Simulation summary

At the DFT-PBEsol level, PbMg4Te3Se2 [C2/m, #12] shows a Debye temperature (elastic) of 265.2 K. At the hybrid DFT (HSE06) level, CuBC4N4 [P-43m] (-3% uniaxial strain along [001]) shows a min. optical phonon freq. at Γ (imag. as negative) of 86.97 cm⁻¹. According to DFT (r2SCAN), VInAsF6 [P3, #143] (remark: doubtful: two programs disagree under PBEsol) has an average volume per atom of 20.0 Å3/atom. According to DFT (LDA), ScNiAs [F-43m, #216] has a bulk modulus K of 140 GPa.